Formula	System	Theory	Result
polar orthorhombic Pca2_1 phase of ZrO$_2$ with 12.5% of its cations replaced by Al clustered on neighbouring sites and 3.12% of its O sites vacant for charge compensation	stress-free, Zr28Al4O62 cell	r²SCAN+rVV10	effective coordination of Al atoms 4.9; average first-shell bond length of Al 1.886 Å; effective coordination of Zr atoms 6.5; average first-shell bond length of Zr 2.135 Å; effective coordination of O atoms 3.2; average first-shell bond length of O 2.096 Å
strontium and titanium co-doped zinc blende AlN, 8.33 at.% Sr and 8.33 at.% Ti on the cation sublattice	stress-free, one quasi-random Al40Sr4Ti4N48 cell	r²SCAN+rVV10	effective coordination of Al atoms 4.0; average first-shell bond length of Al 1.902 Å; effective coordination of Ti atoms 3.9; average first-shell bond length of Ti 1.933 Å; effective coordination of Sr atoms 4.0; average first-shell bond length of Sr 2.369 Å
Mg/Ge co-substituted AlN in the layered hexagonal phase, kept flat, with cation-site fractions of 25% and 25%, respectively	stress-free, one quasi-random Al24Mg12Ge12N48 cell	r²SCAN+rVV10	effective coordination of Al atoms 4.4; average first-shell bond length of Al 1.948 Å; effective coordination of Mg atoms 4.8; average first-shell bond length of Mg 2.089 Å; effective coordination of Ge atoms 4.2; average first-shell bond length of Ge 1.915 Å
indium and yttrium co-doped zinc blende AlN, 8.33 at.% In and 8.33 at.% Y on the cation sublattice	stress-free, one quasi-random Al40In4Y4N48 cell	r²SCAN+rVV10	effective coordination of Al atoms 4.0; average first-shell bond length of Al 1.904 Å; effective coordination of Y atoms 4.0; average first-shell bond length of Y 2.190 Å; effective coordination of In atoms 4.0; average first-shell bond length of In 2.131 Å
cubic rocksalt (B1) AlN with beryllium and tin substituting 16.7% and 16.7% of the cations, respectively	stress-free, one quasi-random Al32Be8Sn8N48 cell	r²SCAN+rVV10	effective coordination of Al atoms 5.8; average first-shell bond length of Al 2.036 Å; effective coordination of Sn atoms 5.9; average first-shell bond length of Sn 2.134 Å; effective coordination of Be atoms 3.0; average first-shell bond length of Be 1.735 Å
rock salt AlN with Si on 8.33% of the cation sites and C on 8.33% of the anion sites	stress-free, one quasi-random Al44Si4C4N44 cell	r²SCAN+rVV10	effective coordination of Al atoms 6.0; average first-shell bond length of Al 2.023 Å; effective coordination of Si atoms 5.9; average first-shell bond length of Si 1.965 Å; effective coordination of N atoms 6.0; average first-shell bond length of N 2.019 Å